O vacancy with added F near the interface of HfO<sub>2</sub>/SiO<sub>2</sub> on Si(001), 0.1 Å from the upper (001) face of Si, interface 1, into amorphous SiO<sub>2</sub> by r2SCAN (remark: one site in one model; not checked against measurements) → ΔE<sub>pass</sub> (molecular F<sub>2</sub> reference, E<sub>F</sub> at Si midgap, negative if exothermic) -3.39 eV, passivation reaction energy ΔE<sub>r</sub> (products minus reactants, HF source, 1/2 H<sub>2</sub> by-product, E<sub>F</sub> at mid-gap of Si) -0.58 eV
indium monophosphide (InP) (#216), Ge_P at the In core of the 30° Shockley partial dislocation, Burgers vector 1/6⟨112⟩, line along ⟨110⟩, glide plane (111), core structure: glide set, with its core atoms paired along the line, one defect per 16.7 Å of line by dielectric-dependent r²SCAN hybrid on r²SCAN geometries (remark: the same calculation in r2SCAN missed its lab check in Si; includes the potential of a charged line, which depends on the cell) → defect–dislocation binding energy (>0 attractive), Fermi level 65% up the band gap, core charge +1, bulk charge -1 0.40 eV
α-Al<sub>2</sub>O<sub>3</sub>(0001) covered by 15.3 bridging OH groups per nm², recoil ejection of Al from the surface, T = 0 K, cell area A = 1.37 nm², outward recoil ⊥ surface, Al bound to 6 substrate O atoms, height −1.76 Å relative to the topmost atom by PBEsol on r²SCAN geometries (remark: not checked against measurements) → single-point removal energy of neutral Al with no geometry optimization 16.84 eV
CH<sub>2</sub>NH<sub>2</sub>* → CH<sub>2</sub>* + NH<sub>2</sub>* on Si/Ti-terminated Ti<sub>5</sub>Si<sub>3</sub>(0001) by RPBE//rev-vdW-DF2 (remark: not checked against measurements; the program warned about an electronic state) → reaction energy with each species adsorbed separately -0.57 eV
bare Cu(111) slab, F atom (in F5Mo; bonded to Mo, and to Cu of the surface; F-Mo 1.94 Å, F-surface Cu 2.14 Å; one of 2 alike) of the adsorbed product of the step MoF6 → MoF5* + F*, surface coverage 1.14 nm⁻² by r²SCAN ΔSCF on r²SCAN+rVV10 geometries (remark: its lab check passed, but had no case like this; may be in another magnetic state; the product may have lower forms) → F 1s binding energy (referenced to the Fermi level, calibrated to one measured line) 683.24 eV
wurtzite GaN (P63mc), Cd on Ga's site next to S on N's site, charge 0, Cs symmetry, local vibrational mode: the highest of 3, in a phonon gap by RPBE at r²SCAN's lattice (remark: its lab check passed, but had no case like this) → harmonic wavenumber ν̃ 422 cm-1
single Mg-for-Ti substitution 0.8 Å under the mixed Si–Ti termination of TiSi(210), axes b < c < a by r²SCAN+rVV10 on rescaled rev-vdW-DF2 geometries (remark: the same calculation in rev-vdW-DF2 missed its lab check on pure metals) → substitution energy of Mg for Ti relative to bulk Mg and bulk Ti 1.49 eV, energy of segregation from the corresponding site 5.1 Å deep to this site (negative if favorable) -0.97 eV
step HCOOH* → HCO* + OH* on the (111) surface of rhodium precovered with 1.9 (Cp) per nm², supercell area of 1.57 nm² by rev-vdW-DF2 (remark: this method missed its lab check on clean surfaces' barriers; an adsorbed state may be short-lived) → reaction barrier measured from the adsorbed reactant 0.31 eV
near-interface W_Ga plus H in an a-SiO<sub>2</sub>/a-InGaZnO<sub>4</sub> stack, distance from interface 1 into the amorphous InGaZnO<sub>4</sub>: 0.3 Å by HSE06 (remark: one site in one model; the passivant doesn't stay bonded at the defect; its depth differs with its charge) → total spin magnetization in charge state +4 0.00 Bohr magnetons
Ga<sub>2</sub>O<sub>3</sub> with an amorphous structure, Ga atom (bonded to 5 O; 3.91 Å from the defect) at an O vacancy (charge 0; the missing O was bonded to 4 Ga; nearest metals Ga at 2.0 Å, Ga at 2.1 Å, Ga at 2.3 Å, Ga at 2.3 Å and Ga at 3.1 Å) by r2SCAN (remark: not checked against measurements; a learned potential made the glass; with the core hole its sign may differ) → Ga 1s binding energy shift in the initial-state approximation, relative to the Ga mean in the pristine film 0.24 eV, ΔE<sub>B</sub>(Ga 1s, initial state) with respect to the same site in the defect-free cell 0.06 eV
α-cristobalite SiO2(101) with 4.9 single silanols per nm², band of the torsion of OH bonded to Hf (one mode per cell) at the reacting site before the step Hf-O-H* + ZnEt2 → Hf-O-ZnEt* + C2H6 (earlier: HfCl4 binds at O-H and loses Cl as HCl, then H2O replaces the grafted group's Cl with OH, releasing HCl (three times)), 1.6 nm² cell by rev-vdW-DF2 (remark: such values missed their lab check in r2SCAN+rVV10; less sure, as it couples to atoms that were held) → band position (harmonic approximation) 419 cm-1
monoclinic hafnium(IV) oxide, (F<sub>O</sub>–Ti<sub>Hf</sub>) defect complex, charge 0, spin 1/2, on the O site with 3 Hf at a mean 2.08 Å, about C1 symmetry, nucleus: Ti with 6 O at 2.00 to 2.32 Å and 1 F at 2.21 Å, part of the defect and with the most spin by PBEsol on HSE06 geometries (remark: transition-metal guests' couplings missed their lab check; the orbital term is left out, and may be large) → ⁴⁷Ti anisotropic hyperfine coupling b (A∥ = a + 2b) 15.9 MHz
SiBrI* → SiBr* + I* on the Sc/Si-terminated ScSi(010) surface (lattice constants c < a < b) by optB88-vdW//rev-vdW-DF2 (remark: the same calculation in rev-vdW-DF2 missed its lab check; no saddle was found on the path; further bonds break past the saddle) → maximum energy along the proposed reaction path, relative to the adsorbed reactant 0.16 eV
gas-phase abstraction Rh(MeCp)(chd) + O → Rh(cyclo[CH2CHCHCHCHCH])(MeCp) + OH, chd: 1,3-cyclohexadiene by ωB97X-D3(BJ) → length of the first reactant's carbon–hydrogen bond undergoing reaction 1.11 Å, Mayer bond order (MBO) of the reactive C–H bond in the first reactant 0.94, Hirshfeld partial charge on the Rh atom of the first reactant 0.33 e, Hirshfeld (stockholder) charge on the carbon atom at the site of reaction in the first reactant -0.08 e
the aqueous cleavage of the Si-O bond of Si(NH2)2(OH)-OSiH3 (a cluster model of silicon oxynitride) by water (helped by NH3), 3 further explicit waters, etchant at 1 mol/L, a second alternative to the lowest path found, associative path by LC-ωPBE-D3(BJ)/SMD//B3LYP-D4 (remark: this method missed its lab check) → ΔG‡ at 25 °C (maximum rise in G from the reactants or any prior minimum) 83.8 kJ mol⁻¹
0.25 ML O(fcc)/Pt(111)-(2×2), C atom (in C5H4N; bonded to N and C, and to O of the surface) of reacted pyridine (split into C5H4N (on O and Pt) and H (on Pt)), surface coverage 0.94 nm⁻² by r²SCAN on r²SCAN+rVV10 geometries (remark: other products may be lower) → ground-state partial charge on C from Bader analysis 1.21 e, atoms-in-molecules (AIM) charge on C with the core vacancy present and its charge counted -0.05 e, Bader electron gain ΔN of the adsorbate in response to core ionization (overestimates the transferred charge) 1.15
reaction Si<sub>3</sub>H<sub>8</sub>* → SiH<sub>3</sub>SiH<sub>2</sub>* + SiH<sub>3</sub>* on Si-terminated NbSi<sub>2</sub>(10-12) whose surface already holds 3.9 N(CH<sub>3</sub>)<sub>2</sub> per nm², supercell area of 1.53 nm² by RPBE//rev-vdW-DF2 (remark: an adsorbed state may be short-lived; it may split as it lands; the surface itself rearranges; the layer rearranges into a higher form than its reference, and a lower one may exist; only an estimate, as no saddle converged; the reactant is unbound in this method, so this means little) → reaction barrier measured from the adsorbed reactant 1.97 eV
amorphous oxide with a metal composition of In:Ga:Zn = 1:4:1, O atom (bonded to 2 Ga and 1 Zn; 2.93 Å from the defect) at an O vacancy holding two H (charge +2; as one H on metal and a hydroxyl; the missing O was bonded to 3 Ga; nearest metals Ga at 1.5 Å, Zn at 2.9 Å, Ga at 3.0 Å, Ga at 3.0 Å and Ga at 3.0 Å) by r2SCAN (remark: not checked against measurements; a learned potential made the glass; includes a lasting rearrangement of the glass; without the cell's charged background, about 0.2 eV higher per unit of positive charge; with the core hole its sign may differ) → O 1s binding energy shift in the initial-state approximation, relative to the O mean in the pristine film -0.23 eV, ΔE<sub>B</sub>(O 1s, initial state) with respect to the same site in the defect-free cell -0.18 eV
MgZnSe2 (P-4m2), Ir on Zn's site, an ordered alloy by DD-RSH-CAM → nearest-neighbor Ir-Se distance (charge state +2) 2.37 Å, distance of the Ir atom from the lattice site, charge +2 0.16 Å, nearest-neighbor Ir-Se distance (charge state +1) 2.43 Å, distance of the Ir atom from the lattice site, charge +1 0.02 Å, nearest-neighbor Ir-Se distance (charge state 0) 2.49 Å, distance of the Ir atom from the lattice site, charge 0 0.00 Å
4H-carborundum (#186), Ta<sub>Si</sub>, 4H polytype, charge 0, spin 1/2, on the quasi-cubic site of Si, about C1 symmetry, nucleus: Si with 4 C at 1.86 to 1.91 Å, 3.04 Å from the atom with the most spin by PBEsol on HSE06 geometries (remark: not fully relaxed; the isotropic part lacks core polarization) → ²⁹Si a<sub>iso</sub> -76.8 MHz, anisotropic ²⁹Si hyperfine constant b (A∥ = a + 2b) -1.17 MHz
Pb monomer on Ir(100) by transition-state theory on PBEsol with r²SCAN+rVV10's prefactor (remark: the same calculation in r2SCAN+rVV10 missed its lab check on barriers) → single-path hopping rate in the most favourable direction at 25 °C 460 s⁻¹, single-path hopping rate in the most favourable direction at 100 °C 38000 s⁻¹, single-path hopping rate in the most favourable direction at 250 °C 5.6e+06 s⁻¹, single-path hopping rate in the most favourable direction at 400 °C 9.1e+07 s⁻¹
the reaction MoF5* → MoF4* + F* on Si-terminated Mo3Si(110) precovered with 17.7 Mo per nm², 1.35 nm² cell by RPBE//rev-vdW-DF2 (remark: the clean surface's value is doubtful; further bonds break past the saddle) → change in transition-state energy from the clean surface, with both energies relative to the gas -3.01 eV
2H-MoTe2 (P63/mmc) with N on 1.56% of the Te sites (4.1×10²⁰ cm⁻³), bulk layered crystal, periodic array of neutral dopants, at the undoped r2SCAN+rVV10 lattice, no spin-orbit coupling by TASK on r²SCAN+rVV10 geometries (remark: not checked against measurements; its carriers are neither clearly free nor bound; the valence band edge is ill-defined) → shift of the lowest minority-spin VBM-derived level upon doping -0.244 eV, host VBM character of the lowest VBM-derived minority-spin level 46 %, ΔE on doping, 2nd-lowest split VBM level (minority spin) 0.327 eV, minority-spin spectral weight carried by the second-lowest level arising from the splitting of the valence band maximum (VBM) 50 %
polar o-phase of Hf<sub>0.5</sub>Zr<sub>0.5</sub>O<sub>2</sub> (Pca2₁), (011) thin film, in-plane biaxial strain +2%, one Hf<sub>16</sub>Zr<sub>16</sub>O<sub>64</sub> quasirandom supercell, homogeneous ferroelectric switching with the path passing through the tetragonal polymorph by r²SCAN+rVV10 (remark: the tetragonal structure is distorted) → volume per cation site at the transition state 34.45 Å³, calculated bandgap energy (at the transition state) 4.84 eV
CH<sub>3</sub>/Si(111) at 1 ML coverage (one CH<sub>3</sub> on every topmost Si), etch step (*Si)3Si(CH3) + HCl(g) → (*Si)3SiCl + CH4(g) (HCl replacing CH3), cell area 1.15 nm² by transition-state theory on HSE06-D3(BJ)//r²SCAN+rVV10 with a CCSD(T) cluster correction (remark: r2SCAN+rVV10 missed its lab check on barriers; a lower path may exist) → log10 of the elementary-step rate per free surface site in s⁻¹ from the gas at p = 1 Torr and T = 25 °C -35.4, log10 of the elementary-step rate per free surface site in s⁻¹ from the gas at p = 1 Torr and T = 250 °C -18.6, log10 of the elementary-step rate per free surface site in s⁻¹ from the gas at p = 1 Torr and T = 600 °C -9.6, log10 of the rate constant in s⁻¹ for reaction from the adsorbed state at 25 °C -28.5
Zn_Al defect near the interface between amorphous Al<sub>2</sub>O<sub>3</sub> and the amorphous InGa<sub>3</sub>Zn<sub>2</sub>O<sub>8</sub> beneath it, site in the amorphous Al<sub>2</sub>O<sub>3</sub> film, 2.0 Å off interface 2, CN = 4 (O) by TASK (remark: one site in one model; involves a charge at which the stack's own anions bond to each other; not converged with the cell's size; the same calculation in HSE06 missed its lab check) → effective correlation energy U for defect charge q = 0 0.31 eV
IM3 in the aqueous-phase reaction of HF<sub>2</sub>⁻ with the Si-O bond of SiF<sub>3</sub>-OSiH<sub>3</sub> (SiO<sub>2</sub> cluster model), 2 further explicit waters, etchant at 1 mol/L, associative path; at this point: adduct by ωB97M-V/SMD//B3LYP-D4 → Wiberg index of the scissile Si–O bond to the leaving group 0.38, charge of the central Si in Knizia's intrinsic atomic orbital scheme 2.01 e, leaving O atom charge (IAO) -0.84 e
amorphous oxide with a metal composition of In:Ga:Zn = 1:2:1, O atom (bonded to 2 Ga and 1 Zn at 1.84 to 1.93 Å), pristine, quenched model 5 by HSE06 on r²SCAN geometries (remark: such values missed their lab check; a learned potential made the glass) → nuclear quadrupole coupling constant C_Q of ¹⁷O 6.35 MHz
cubic bixbyite In<sub>2</sub>O<sub>3</sub>(111) with a hydroxylated surface of 3.4 bridging OH/nm², etch step *In + *OH + HF(g) + NH3(g) → *In-F + H2O(g) + NH3(g) (HF turning OH into H2O, with NH3 as the proton's relay), cell area 1.78 nm² by RPBE//r²SCAN+rVV10 (remark: not checked against measurements; a better way to the gas may need less; includes a rearrangement after desorption) → combined desorption energy of the two volatile products 0.97 eV
gas-phase dissociative ionization e⁻ + In(SiMe3)Cl2 → In(SiMe3)Cl + Cl⁺ + 2 e⁻ by CCSD(T)//ωB97X-D3(BJ) (remark: not checked against measurements) → thermodynamic threshold energy at 0 K 16.85 eV
gaseous SbCl3(thf), name: trichloro(tetrahydrofuran)antimony by ωB97M-V//ωB97X-D3(BJ) (remark: not checked against measurements) → IP_vert 9.86 eV, IE_ad 9.09 eV, vertical electron affinity EA_v 0.12 eV, adiabatic electron affinity for forming the anion as weakly bound fragments 1.72 eV, negative-ion vertical detachment energy (ion made up of loosely held fragments) 3.81 eV
one additional W atom in an amorphous borosilicate network with four B atoms per 15 Si atoms, in charge state 0, mean value across supercells by r2SCAN (remark: not checked against measurements; the glass is a bond-switching model; a saddle is unconfirmed) → migration energy barrier to a distance of 10 Å, referenced to the lowest site 3.72 eV